At the GGA-PBEsol level, Fr4CuBr3 (Cmmm) shows a cell volume per atom of 49 Å³ per atom.

At the PBE0-1/3 level, neutral tin on the cadmium site (SnCd) in K₂CdSn (Cmcm) (32-atom cell) (remark: doubtful: a hybrid seldom loses a moment, so this one has probably kept a false state from its start) shows a computed largest energy gap near the Fermi level of 1.171 eV, a computed HOMO-LUMO gap of 1.171 eV, a total spin magnetic moment of the cell of 0.000 μ_B and a maximum site-projected spin moment of 0.000 μ_B.